DFT results

Q: What does GGA-PBE give for GaAl₃ (C2/m)?
A: The shortest Al–X distance (X in the first shell) is 2.849 Å and the longest center-to-vertex distance in the Al coordination polyhedron is 2.936 Å.

Q: What does GGA-PBEsol give for CuAl₂B₆ (C2/m)?
A: The shortest Al–X distance (X in the first shell) is 2.325 Å and the longest center-to-vertex distance in the Al coordination polyhedron is 2.402 Å.

Q: What does r²SCAN give for In₃AlP₄ (Cm)?
A: The shortest Al–X distance (X in the first shell) is 2.365 Å and the longest center-to-vertex distance in the Al coordination polyhedron is 2.425 Å.

Q: What does GGA-PBEsol give for Ga₃AlO₆ (Cm)?
A: The shortest Al–X distance (X in the first shell) is 1.780 Å and the longest center-to-vertex distance in the Al coordination polyhedron is 1.810 Å.

Q: What does GGA-PBEsol give for AgCuAl₃ (P2/m)?
A: The shortest Al–X distance (X in the first shell) is 2.509 Å and the longest center-to-vertex distance in the Al coordination polyhedron is 3.009 Å.

Task: estimate the PBE+D3(BJ) result for AlCl3 (C2/m).
Answer: shortest Al–X distance (X in the first shell) 2.329 Å and longest center-to-vertex distance in the Al coordination polyhedron 2.330 Å

Task: estimate the GGA-PBEsol result for Co₃Al₅ (Pm).
Answer: shortest Al–X distance (X in the first shell) 2.361 Å and longest center-to-vertex distance in the Al coordination polyhedron 2.879 Å

Task: estimate the r²SCAN result for Sc₅InAlN₇ (Cm).
Answer: shortest Al–X distance (X in the first shell) 2.154 Å and longest center-to-vertex distance in the Al coordination polyhedron 2.177 Å